First-principles data

ZnSiS₃, isolated sheet by rev-vdW-DF2 (remark: doubtful) -> work function 5.44 eV
NbS2, sheet, on the lattice of MoS2 by hybrid DFT (HSE06) (remark: doubtful: this k-mesh is coarse for a metal) -> work function 5.42 eV
tungsten ditelluride (WTe₂), isolated sheet by DFT (PBE) -> work function 4.41 eV
ordered TiS₀.₅Se₁.₅, isolated sheet by DFT (r2SCAN) -> work function 5.42 eV
copper tin oxide (CuSnO₂), isolated sheet by DFT (PBEsol) (remark: doubtful) -> work function 5.19 eV
SnSeTe, isolated sheet by DFT (PBE) (remark: doubtful) -> work function 5.41 eV
GeSb₂Se₄, isolated sheet, +2% in-plane uniaxial strain perpendicular to the shortest lattice vector, other dimensions fixed by rev-vdW-DF2 (remark: doubtful) -> work function 5.13 eV
titanium tin selenide (TiSnSe₄), isolated sheet by DFT (LDA) -> work function 5.78 eV
zirconium vanadium selenide (Zr₂VSe₆), isolated sheet by DFT (PBE) -> work function 5.51 eV
ZrSeTe, sheet, +1.6% uniaxial strain in its plane, at right angles to a shortest lattice vector, other dimensions held by DFT (PBE) -> work function 4.92 eV
NiOCl, sheet, on the lattice of CrOCl by DFT (PBEsol) -> work function 5.88 eV
indium gallium selenide (In₂GaSe₄), isolated sheet, in-plane ε_xx = ε_yy = +3% by PBE+D3(BJ) (remark: doubtful) -> work function 4.15 eV
ordered SnS₁.₅Te₀.₅, isolated sheet, constrained to the W₂S₃Te lattice by DFT (PBE) (remark: doubtful: the cells may differ in a second way, such as a distortion that only some of them made, so their differences needn't come from the stated change) -> work function 4.53 eV
niobium tungsten zirconium sulfide (NbWZrS₆), isolated sheet, constrained to the NbWReS₆ lattice by DFT (PBE) -> work function 5.85 eV
VPBr, sheet, +1% biaxial strain in its plane by DFT (r2SCAN) (remark: doubtful) -> work function 4.17 eV
cobalt dioxide (CoO₂), isolated sheet, +3.2% in-plane uniaxial strain perpendicular to the shortest lattice vector, other dimensions fixed by WC -> work function 7.71 eV